Simulation summary

According to HSE06, V_N near the SiO2/Si3N4 interface (3-coordinated site (all Si) in amorphous Si3N4, 5.0 Å away from interface 2) (remark: one site in one model; a metastable level; this method missed its lab check; includes rebonding) has a vertical charge transition level above the VBM of amorphous Si3N4 (charge +1 → 0) of 4.26 eV, a relaxation energy after the vertical transition from charge +1 to 0 of 2.24 eV, a vertical charge transition level above the VBM of amorphous Si3N4 (charge 0 → +1) of 0.18 eV, a relaxation energy after the vertical transition from charge 0 to +1 of 1.84 eV and a ΔQ = (Σ mi ΔR_i²)^½ between charge states +1 and 0 of 4.8 amu^½ Å.